Relaxed structures from a DFT study of Zn on Ga's site next to a vacancy of Ga in GaAs (F-43m)

They can include metastable forms and reference structures, such as a clean host or a free molecule. Learned potentials proposed many of the starting structures, and made any amorphous part.

A periodic cell (As108Ga106Zn, charge -3, net moment 1 μB), relaxed in HSE06:
215
Lattice="0 0 -17.0037 17.0042 0 0 0 -17.0043 0" pbc="T T T"
Ga 2.817 -14.193 -16.993
Ga 14.171 -8.49 -17.002
Ga 11.341 -5.676 -16.998
As 1.402 -15.627 -15.629
As 7.08 -15.591 -15.592
As 12.766 -15.593 -15.593
As 4.249 -12.755 -15.595
As 9.92 -12.756 -15.588
As 15.587 -12.769 -15.596
As 1.415 -9.913 -15.594
As 7.081 -9.92 -15.588
As 12.755 -9.922 -15.586
As 4.244 -7.08 -15.592
As 9.914 -7.091 -15.584
As 15.593 -7.075 -15.594
As 1.398 -4.252 -15.614
As 7.084 -4.252 -15.589
As 12.745 -4.256 -15.589
As 4.235 -1.426 -15.6
As 9.927 -1.416 -15.591
As 15.56 -1.443 -15.603
Ga 2.818 -16.99 -14.193
Ga 0.024 -14.201 -14.2
Ga 5.662 -14.173 -14.174
Ga 11.349 -14.183 -14.181
Ga 2.827 -11.338 -14.179
Ga 8.502 -11.338 -14.173
Ga 14.181 -11.345 -14.178
Ga 5.658 -8.497 -14.177
Ga 11.341 -8.503 -14.168
Ga 16.997 -8.493 -14.179
Ga 8.501 -5.666 -14.17
Ga 14.168 -5.669 -14.177
Ga 2.811 -5.649 -14.193
Ga 5.658 -2.83 -14.18
Ga 11.342 -2.842 -14.172
Ga 16.981 -2.825 -14.202
Ga 8.504 -0.005 -14.176
Ga 14.181 -0.043 -14.188
As 4.25 -15.594 -12.756
As 9.921 -15.589 -12.755
As 15.587 -15.596 -12.768
As 1.411 -12.757 -12.758
As 7.083 -12.754 -12.755
As 12.756 -12.757 -12.755
As 4.247 -9.92 -12.757
As 9.919 -9.921 -12.752
As 15.588 -9.918 -12.753
As 1.415 -7.08 -12.756
As 7.081 -7.085 -12.753
As 15.59 -4.256 -12.753
As 4.244 -4.25 -12.758
As 1.411 -1.419 -12.766
As 7.084 -1.419 -12.754
As 12.755 -7.086 -12.746
As 9.919 -4.253 -12.747
As 12.745 -1.419 -12.743
Ga 2.829 -14.176 -11.34
Ga 8.503 -14.173 -11.338
Ga 14.181 -14.179 -11.343
Ga 0.001 -11.335 -11.334
Ga 5.665 -11.336 -11.338
Ga 11.343 -11.337 -11.336
Ga 2.829 -8.498 -11.339
Ga 8.504 -8.499 -11.335
Ga 14.177 -8.497 -11.328
Ga -0.002 -5.663 -11.33
Ga 5.662 -5.663 -11.338
Ga 11.345 -5.663 -11.327
Ga 2.823 -2.829 -11.34
Ga 8.503 -2.834 -11.332
Ga 14.178 -2.835 -11.334
Ga 5.663 -0.003 -11.335
Ga 11.336 -0.004 -11.33
Ga 17.002 -0.005 -11.342
As 1.416 -15.592 -9.916
As 7.084 -15.588 -9.919
As 12.758 -15.588 -9.919
As 4.248 -12.755 -9.921
As 9.921 -12.753 -9.919
As 15.59 -12.754 -9.916
As 1.414 -9.91 -9.912
As 7.085 -9.919 -9.919
As 12.756 -9.916 -9.915
As 4.248 -7.084 -9.919
As 9.923 -7.083 -9.914
As 15.589 -7.077 -9.905
As 7.085 -4.251 -9.916
As 12.764 -4.25 -9.905
As 1.415 -4.247 -9.911
As 4.245 -1.416 -9.916
As 9.923 -1.421 -9.91
As 15.592 -1.418 -9.911
Ga 5.661 -14.175 -8.498
Ga 11.343 -14.17 -8.501
Ga 16.999 -14.181 -8.492
Ga 2.83 -11.337 -8.499
Ga 8.505 -11.334 -8.499
Ga 14.178 -11.33 -8.494
Ga 0.009 -8.479 -8.479
Ga 5.668 -8.499 -8.5
Ga 11.349 -8.492 -8.49
Ga 2.833 -5.667 -8.49
Ga 8.509 -5.662 -8.494
Ga 14.198 -5.642 -8.466
Ga 0.004 -2.83 -8.467
Ga 5.66 -2.837 -8.496
Ga 11.357 -2.825 -8.482
Ga 2.813 -0.019 -8.479
Ga 8.503 -0.001 -8.501
Ga 14.173 0 -8.487
As 4.247 -15.59 -7.083
As 9.919 -15.586 -7.089
As 15.597 -15.598 -7.072
As 1.416 -12.754 -7.082
As 7.084 -12.752 -7.085
As 12.758 -12.749 -7.083
As 4.249 -9.917 -7.085
As 9.924 -9.915 -7.082
As 15.59 -9.904 -7.077
As 1.408 -7.052 -7.054
As 7.089 -7.083 -7.084
As 12.764 -7.074 -7.073
As 4.246 -4.246 -7.081
As 9.931 -4.25 -7.076
As 7.09 -1.418 -7.088
As 12.776 -1.425 -7.061
As 15.599 -4.233 -7.036
As 1.414 -1.418 -7.048
Ga 11.347 -17.001 -5.672
Ga 2.814 -14.19 -5.652
Ga 8.505 -14.169 -5.667
Ga 14.171 -14.182 -5.665
Ga -0.001 -11.33 -5.663
Ga 5.664 -11.336 -5.665
Ga 11.348 -11.328 -5.662
Ga 2.833 -8.488 -5.667
Ga 8.51 -8.494 -5.662
Ga 5.659 -5.668 -5.669
Ga 8.509 -2.832 -5.66
Ga 5.665 -0.01 -5.666
Ga 14.199 -8.464 -5.64
Ga 0.084 -5.56 -5.562
Ga 11.371 -5.64 -5.64
Ga 2.77 -2.919 -5.608
Ga 14.264 -2.739 -5.568
Ga 16.916 -0.078 -5.591
As 1.401 -15.61 -4.257
As 7.087 -15.588 -4.253
As 12.755 -15.597 -4.251
As 4.245 -12.756 -4.252
As 15.592 -12.753 -4.256
As 9.923 -12.749 -4.251
As 7.085 -9.915 -4.251
As 7.084 -4.251 -4.252
As 4.251 -1.435 -4.282
As 1.415 -9.909 -4.248
As 12.765 -9.905 -4.249
As 4.243 -7.075 -4.246
As 9.931 -7.076 -4.25
As 15.599 -7.033 -4.232
As 12.798 -4.237 -4.236
As 9.931 -1.419 -4.248
As 1.283 -4.047 -4.061
As 15.766 -1.565 -4.057
Ga 2.763 -5.599 -2.923
Ga 14.24 -0.052 -2.917
Ga 5.659 -14.18 -2.833
Ga 11.348 -14.177 -2.842
Ga 16.984 -14.202 -2.826
Ga 2.823 -11.338 -2.831
Ga 8.504 -11.334 -2.836
Ga 14.179 -11.335 -2.834
Ga 0.003 -8.467 -2.829
Ga 5.658 -8.493 -2.84
Ga 11.355 -8.485 -2.825
Ga 8.508 -5.661 -2.832
Ga 5.652 -2.833 -2.835
Ga 11.377 -2.826 -2.824
Ga 2.813 -0.058 -2.846
Ga 8.51 -0.004 -2.835
Ga 14.26 -5.57 -2.736
As 15.751 -4.058 -1.552
As 4.234 -15.6 -1.429
As 9.928 -15.591 -1.416
As 15.564 -15.605 -1.443
As 1.412 -12.764 -1.421
As 7.083 -12.754 -1.419
As 12.747 -12.745 -1.419
As 4.243 -9.912 -1.418
As 9.921 -9.912 -1.419
As 15.591 -9.91 -1.419
As 7.087 -7.086 -1.419
As 12.772 -7.063 -1.421
As 1.41 -7.041 -1.422
As 4.246 -4.275 -1.438
As 9.929 -4.248 -1.419
As 1.397 -1.427 -1.434
As 7.085 -1.419 -1.42
As 12.797 -1.42 -1.417
Ga 16.91 -5.592 -0.074
Ga 2.811 -2.837 -0.059
Ga 8.504 -14.177 -0.006
Ga 14.183 -14.191 -0.042
Ga 5.661 -11.334 -0.005
Ga 11.336 -11.334 -0.004
Ga 17.002 -11.342 -0.006
Ga 2.81 -8.475 -0.023
Ga 8.499 -8.502 -0.002
Ga 5.661 -5.662 -0.014
Ga 14.229 -2.921 -0.039
Ga 8.508 -2.835 -0.003
Ga 5.653 -0.006 -0.007
Ga 11.369 -0.02 -0.019
Zn 16.937 -0.036 -0.033

A periodic cell (As108Ga106Zn, charge -2), relaxed in HSE06:
215
Lattice="0 0 -17.0037 17.0042 0 0 0 -17.0043 0" pbc="T T T"
Ga 8.514 -8.525 -16.995
Ga 14.163 -8.501 -16.995
Ga 5.729 -5.7 -16.973
Ga 11.327 -5.682 -16.982
Zn 16.78 -16.857 -16.855
As 4.166 -1.454 -15.681
As 1.433 -15.609 -15.609
As 7.066 -15.603 -15.603
As 12.778 -15.599 -15.599
As 4.247 -12.764 -15.6
As 9.916 -12.768 -15.591
As 15.593 -12.77 -15.597
As 1.418 -9.915 -15.587
As 7.081 -9.928 -15.582
As 12.752 -9.931 -15.58
As 4.257 -7.087 -15.581
As 9.908 -7.097 -15.567
As 15.584 -7.09 -15.585
As 1.41 -4.252 -15.648
As 12.747 -4.262 -15.589
As 7.106 -4.249 -15.567
As 15.568 -1.497 -15.608
As 9.933 -1.416 -15.588
Ga 0.026 -14.183 -14.183
Ga 5.664 -14.178 -14.178
Ga 11.35 -14.187 -14.186
Ga 2.832 -11.341 -14.176
Ga 8.505 -11.344 -14.17
Ga 14.18 -11.349 -14.173
Ga 5.663 -8.505 -14.163
Ga 11.343 -8.506 -14.159
Ga 16.999 -8.497 -14.171
Ga 14.168 -5.673 -14.173
Ga 2.811 -5.647 -14.205
Ga 0.012 -2.85 -14.199
Ga 5.613 -2.831 -14.224
Ga 11.347 -2.844 -14.171
Ga 2.83 -0.013 -14.197
Ga 8.494 -0.009 -14.184
Ga 14.193 -0.047 -14.196
Ga 8.507 -5.669 -14.144
As 4.248 -15.599 -12.764
As 9.917 -15.592 -12.767
As 15.593 -15.598 -12.771
As 7.081 -12.756 -12.756
As 12.754 -12.758 -12.757
As 1.417 -7.076 -12.759
As 4.236 -4.251 -12.765
As 15.599 -4.259 -12.757
As 1.414 -1.421 -12.763
As 7.053 -1.424 -12.785
As 12.76 -1.423 -12.75
As 1.413 -12.739 -12.74
As 4.243 -9.92 -12.746
As 9.918 -9.922 -12.747
As 15.589 -9.918 -12.746
As 7.075 -7.085 -12.737
As 12.758 -7.085 -12.738
As 9.927 -4.25 -12.735
Ga 8.48 -2.83 -11.353
Ga 2.833 -14.175 -11.342
Ga 8.507 -14.17 -11.344
Ga 14.182 -14.175 -11.348
Ga 0.002 -11.31 -11.309
Ga 5.667 -11.335 -11.336
Ga 11.343 -11.336 -11.334
Ga 2.826 -8.49 -11.329
Ga 8.504 -8.499 -11.328
Ga 14.182 -8.495 -11.32
Ga 0.005 -5.662 -11.329
Ga 5.649 -5.659 -11.331
Ga 11.353 -5.662 -11.315
Ga 2.829 -2.829 -11.339
Ga 14.192 -2.835 -11.335
Ga 0.004 -0.002 -11.34
Ga 5.666 0 -11.342
Ga 11.342 0 -11.349
As 1.42 -15.586 -9.917
As 7.084 -15.582 -9.928
As 12.754 -15.582 -9.929
As 4.245 -12.745 -9.921
As 9.919 -12.749 -9.921
As 15.59 -12.747 -9.917
As 1.41 -9.871 -9.872
As 7.081 -9.914 -9.914
As 12.758 -9.914 -9.912
As 4.233 -7.072 -9.899
As 9.924 -7.081 -9.91
As 15.597 -7.067 -9.895
As 1.417 -4.24 -9.908
As 7.075 -4.247 -9.915
As 12.778 -4.244 -9.901
As 4.248 -1.412 -9.918
As 9.917 -1.418 -9.943
As 15.597 -1.413 -9.908
Ga 8.519 -16.995 -8.525
Ga 14.165 -16.998 -8.498
Ga 5.666 -14.162 -8.506
Ga 11.346 -14.16 -8.504
Ga 17.001 -14.172 -8.496
Ga 2.828 -11.329 -8.491
Ga 8.506 -11.328 -8.499
Ga 14.183 -11.321 -8.493
Ga 5.66 -8.495 -8.496
Ga 11.35 -8.49 -8.488
Ga 8.503 -5.661 -8.497
Ga 2.82 -5.647 -8.466
Ga 14.204 -5.643 -8.457
Ga 0.022 -2.814 -8.468
Ga 5.664 -2.822 -8.493
Ga 11.339 -2.823 -8.508
Ga 2.827 -0.004 -8.486
Ga 0.011 -8.421 -8.421
As 4.26 -15.579 -7.09
As 9.913 -15.57 -7.095
As 15.588 -15.587 -7.088
As 1.419 -12.757 -7.078
As 7.079 -12.738 -7.085
As 12.761 -12.74 -7.083
As 4.235 -9.899 -7.073
As 9.925 -9.911 -7.08
As 15.598 -9.894 -7.066
As 7.084 -7.082 -7.082
As 12.767 -7.069 -7.069
As 9.933 -4.252 -7.089
As 4.249 -4.236 -7.062
As 7.119 -1.412 -7.108
As 12.737 -1.405 -7.09
As 15.582 -4.181 -7.03
As 1.419 -1.392 -7.045
As 1.389 -6.946 -6.946
Ga 5.736 -16.969 -5.704
Ga 11.333 -16.985 -5.678
Ga 14.171 -14.177 -5.67
Ga 8.514 -14.143 -5.668
Ga 0.005 -11.329 -5.661
Ga 5.653 -11.331 -5.66
Ga 11.357 -11.316 -5.661
Ga 8.504 -8.498 -5.66
Ga 5.675 -5.659 -5.659
Ga 8.525 -2.828 -5.672
Ga 2.815 -14.201 -5.65
Ga 2.821 -8.466 -5.648
Ga 14.206 -8.454 -5.642
Ga 11.359 -5.644 -5.644
Ga 2.88 -2.783 -5.624
Ga 14.193 -2.717 -5.597
Ga 16.901 -0.052 -5.604
Ga 16.977 -5.445 -5.448
As 1.415 -15.642 -4.255
As 12.756 -15.596 -4.257
As 4.238 -12.763 -4.252
As 15.601 -12.757 -4.258
As 9.932 -7.089 -4.251
As 7.119 -4.258 -4.258
As 4.367 -1.386 -4.297
As 9.932 -1.413 -4.251
As 7.111 -15.565 -4.25
As 9.934 -12.737 -4.248
As 1.417 -9.906 -4.241
As 7.077 -9.916 -4.246
As 12.78 -9.899 -4.244
As 4.249 -7.061 -4.237
As 15.582 -7.025 -4.179
As 12.78 -4.243 -4.241
As 15.719 -1.565 -4.121
As 1.504 -3.916 -3.925
Ga 2.757 -0.217 -2.871
Ga 14.222 -0.074 -2.928
Ga 0.013 -14.199 -2.849
Ga 5.613 -14.225 -2.833
Ga 11.352 -14.176 -2.843
Ga 8.48 -11.357 -2.831
Ga 2.829 -11.338 -2.83
Ga 14.192 -11.336 -2.834
Ga 0.021 -8.467 -2.815
Ga 5.664 -8.493 -2.823
Ga 11.334 -8.513 -2.822
Ga 8.524 -5.674 -2.827
Ga 2.876 -5.62 -2.788
Ga 5.706 -2.843 -2.843
Ga 11.364 -2.832 -2.829
Ga 8.517 0.001 -2.835
Ga 14.183 -5.606 -2.711
As 1.237 -2.031 -2.043
As 15.701 -4.128 -1.56
As 4.165 -15.681 -1.457
As 15.569 -15.605 -1.495
As 9.934 -15.588 -1.416
As 1.414 -12.762 -1.422
As 7.051 -12.787 -1.424
As 12.759 -12.749 -1.422
As 4.247 -9.916 -1.413
As 9.911 -9.945 -1.416
As 15.597 -9.907 -1.414
As 7.115 -7.106 -1.413
As 12.728 -7.098 -1.401
As 1.415 -7.04 -1.395
As 4.36 -4.291 -1.39
As 9.931 -4.252 -1.413
As 7.099 -1.413 -1.414
As 12.787 -1.425 -1.423
Ga 2.753 -2.861 -0.219
Ga 16.893 -5.605 -0.052
Ga 14.213 -2.936 -0.067
Ga 2.83 -14.198 -0.014
Ga 8.494 -14.186 -0.009
Ga 14.192 -14.194 -0.047
Ga 0.003 -11.339 -0.002
Ga 5.664 -11.343 -0.001
Ga 11.338 -11.349 0
Ga 2.825 -8.483 -0.007
Ga 8.516 -2.835 0.001
Ga 5.632 -0.016 -0.017
Ga 11.368 -0.018 -0.018

A periodic cell (As108Ga106Zn, charge -1, net moment 1 μB), relaxed in HSE06:
215
Lattice="0 0 -17.0037 17.0042 0 0 0 -17.0043 0" pbc="T T T"
Ga 8.493 -14.178 -16.999
Ga 2.826 -8.496 -17.001
Ga 0.01 -5.652 -16.992
Ga 5.654 -5.657 -16.983
Ga 11.34 -5.658 -16.995
Ga 2.819 -2.849 -16.983
Ga 14.176 -2.824 -17.001
Ga 5.647 -0.025 -16.971
Ga 11.322 -0.005 -17
Ga 8.429 -2.841 -16.933
As 1.398 -15.558 -15.609
As 7.071 -15.594 -15.58
As 12.74 -15.587 -15.59
As 4.25 -12.758 -15.596
As 9.914 -12.755 -15.589
As 15.572 -12.736 -15.599
As 1.416 -9.93 -15.598
As 7.088 -9.919 -15.591
As 12.744 -9.906 -15.59
As 4.248 -7.085 -15.576
As 9.91 -7.067 -15.581
As 15.588 -7.081 -15.591
As 1.402 -4.241 -15.552
As 12.765 -4.244 -15.579
As 9.897 -1.424 -15.575
As 15.592 -1.405 -15.597
As 6.961 -4.231 -15.468
As 4.185 -1.405 -15.545
Ga 14.176 -16.996 -14.18
Ga 5.652 -14.18 -14.161
Ga 11.321 -14.18 -14.168
Ga 16.985 -14.158 -14.187
Ga 2.83 -11.35 -14.176
Ga 8.505 -11.335 -14.169
Ga 14.151 -11.333 -14.172
Ga 5.667 -8.511 -14.17
Ga 11.34 -8.481 -14.165
Ga 16.978 -8.535 -14.19
Ga 8.479 -5.655 -14.16
Ga 14.209 -5.642 -14.154
Ga 11.332 -2.832 -14.167
Ga 8.467 -0.021 -14.159
Ga 2.802 -5.706 -14.148
Ga 0.064 -2.713 -14.12
Ga 2.709 -0.014 -14.132
Ga 5.472 -2.808 -13.996
As 4.219 -15.597 -12.771
As 9.902 -15.606 -12.751
As 15.593 -15.58 -12.768
As 1.413 -12.759 -12.758
As 7.088 -12.761 -12.758
As 12.744 -12.759 -12.755
As 4.261 -9.944 -12.764
As 9.926 -9.911 -12.754
As 1.412 -7.154 -12.775
As 7.084 -7.096 -12.754
As 12.771 -7.061 -12.754
As 15.647 -4.21 -12.762
As 12.756 -1.42 -12.767
As 15.576 -9.926 -12.749
As 9.911 -4.248 -12.749
As 7.042 -1.428 -12.711
As 1.573 -1.526 -12.631
As 3.987 -4.347 -12.464
Ga 0.228 -5.517 -11.385
Ga 0.063 -0.044 -11.444
Ga 2.829 -14.183 -11.333
Ga 8.496 -14.18 -11.336
Ga 14.177 -14.178 -11.348
Ga 0.003 -11.341 -11.338
Ga 5.676 -11.35 -11.334
Ga 11.359 -11.315 -11.338
Ga 2.854 -8.534 -11.34
Ga 8.506 -8.504 -11.329
Ga 14.239 -8.427 -11.336
Ga 5.653 -5.737 -11.304
Ga 11.342 -5.657 -11.333
Ga 8.482 -2.853 -11.318
Ga 14.189 -2.829 -11.348
Ga 5.595 -0.02 -11.321
Ga 11.339 -0.013 -11.342
As 2.194 -3.996 -10.577
As 15.706 -6.961 -9.96
As 15.601 -1.384 -10
As 1.402 -15.602 -9.94
As 7.061 -15.596 -9.917
As 12.748 -15.585 -9.929
As 4.25 -12.756 -9.921
As 9.935 -12.754 -9.926
As 15.587 -12.756 -9.924
As 1.417 -9.923 -9.92
As 7.112 -9.949 -9.919
As 12.793 -9.876 -9.932
As 4.313 -7.195 -9.896
As 9.924 -7.083 -9.92
As 7.063 -4.27 -9.91
As 12.763 -4.242 -9.926
As 4.181 -1.482 -9.932
As 9.913 -1.423 -9.921
Ga 2.907 -5.575 -8.726
Ga 8.499 -17.001 -8.509
Ga 0.006 -14.185 -8.516
Ga 5.669 -14.164 -8.497
Ga 11.346 -14.169 -8.508
Ga 8.524 -11.353 -8.499
Ga 2.835 -11.34 -8.503
Ga 14.187 -11.318 -8.514
Ga 5.713 -8.566 -8.469
Ga 11.346 -8.5 -8.505
Ga 0.025 -8.449 -8.526
Ga 8.501 -5.67 -8.502
Ga 14.195 -5.658 -8.517
Ga 5.648 -2.82 -8.505
Ga 11.343 -2.833 -8.504
Ga 2.831 -0.009 -8.524
Ga 14.189 -0.01 -8.549
Zn 16.797 -2.592 -8.324
As 1.466 -6.978 -7.195
As 4.255 -15.588 -7.095
As 9.922 -15.585 -7.09
As 15.594 -15.603 -7.097
As 1.415 -12.758 -7.091
As 7.09 -12.751 -7.079
As 12.766 -12.744 -7.096
As 4.252 -9.935 -7.07
As 9.929 -9.92 -7.086
As 15.607 -9.887 -7.11
As 7.097 -7.095 -7.077
As 12.765 -7.08 -7.102
As 4.257 -4.266 -7.106
As 9.921 -4.251 -7.088
As 15.59 -4.267 -7.091
As 1.463 -1.412 -7.081
As 7.089 -1.411 -7.088
As 12.769 -1.416 -7.098
Ga 2.832 -14.177 -5.673
Ga 8.504 -14.175 -5.665
Ga 14.183 -14.174 -5.686
Ga 0.008 -11.316 -5.688
Ga 5.668 -11.344 -5.651
Ga 11.347 -11.337 -5.672
Ga 8.513 -8.503 -5.661
Ga 14.182 -8.492 -5.68
Ga 2.835 -8.435 -5.733
Ga 0.019 -5.658 -5.7
Ga 5.668 -5.665 -5.678
Ga 11.346 -5.666 -5.675
Ga 14.17 -2.853 -5.671
Ga 2.851 -2.842 -5.679
Ga 8.502 -2.835 -5.67
Ga 0.026 -0.01 -5.676
Ga 5.665 -0.002 -5.672
Ga 11.345 -0.005 -5.679
As 12.753 -15.582 -4.262
As 9.921 -12.75 -4.254
As 15.591 -12.739 -4.271
As 1.427 -9.875 -4.293
As 12.76 -9.91 -4.26
As 4.252 -7.075 -4.258
As 15.605 -7.077 -4.268
As 7.086 -4.251 -4.251
As 1.42 -4.246 -4.258
As 9.917 -1.415 -4.251
As 15.587 -1.418 -4.261
As 1.418 -15.585 -4.245
As 7.083 -15.592 -4.247
As 4.249 -12.763 -4.244
As 7.086 -9.915 -4.243
As 9.926 -7.079 -4.248
As 12.736 -4.246 -4.235
As 4.259 -1.424 -4.25
Ga 2.829 -11.308 -2.862
Ga 5.661 -14.184 -2.823
Ga 11.335 -14.171 -2.838
Ga 17 -14.159 -2.846
Ga 8.502 -11.337 -2.832
Ga 14.172 -11.332 -2.844
Ga 0.004 -8.493 -2.844
Ga 5.664 -8.491 -2.831
Ga 11.342 -8.498 -2.836
Ga 2.833 -5.661 -2.838
Ga 8.502 -5.663 -2.827
Ga 14.182 -5.662 -2.844
Ga 0.001 -2.831 -2.838
Ga 5.667 -2.837 -2.828
Ga 11.309 -2.832 -2.809
Ga 2.833 -0.012 -2.833
Ga 8.495 -0.008 -2.825
Ga 14.166 -0.001 -2.846
As 4.245 -15.603 -1.405
As 9.913 -15.588 -1.418
As 15.577 -15.576 -1.434
As 7.082 -12.757 -1.416
As 1.417 -12.734 -1.442
As 12.749 -12.746 -1.425
As 4.248 -9.912 -1.419
As 9.918 -9.913 -1.418
As 15.586 -9.909 -1.428
As 1.415 -7.077 -1.417
As 7.079 -7.071 -1.405
As 12.754 -7.074 -1.422
As 4.244 -4.248 -1.411
As 9.878 -4.242 -1.371
As 15.589 -4.248 -1.417
As 1.413 -1.42 -1.411
As 7.071 -1.422 -1.398
As 12.746 -1.414 -1.416
Ga 16.994 -16.988 -0.01
Ga 2.824 -14.161 -0.016
Ga 14.16 -14.168 -0.005
Ga 5.664 -11.336 -0.002
Ga 11.333 -11.333 -0.001
Ga 16.997 -11.334 -0.016
Ga 8.503 -8.494 0.001
Ga 14.168 -8.493 -0.005
